Computed values

According to PET-OMat-S (machine-learned potential), HfZr3S2Se4Te2 in Cm, no. 8 (remark: doubtful: it includes the strain energy of another functional's geometry) has an alloy formation enthalpy from the Pm parent compounds Zr2SSe2Te and Hf2SSe2Te of 1.141 meV per atom.